Compound, System, Method, Remark, "O 1s binding energy (referenced to the vacuum level of the adsorbate-free surface, calibrated to one measured line) [eV]", Oxygen 1s core-electron binding energy shift (ΔCEBE) from the same level in the substrate [eV]
"dried amorphous SiO2, with strained, exposed Si and 1.4 free OH per nm²", "O atom (in C2H3O2; bonded to C, and to Si of the surface) of reacted acetic acid (split into C2H3O2 (on Si) and H (on O)), coverage 0.69 per nm²", HSE06 ΔSCF on r2SCAN+rVV10 geometries, "its lab check passed, but had no case like this; one small patch, and a learned potential made the glass; the surface is metastable, as it has a lower form; other products may be lower", 539.18, 1.02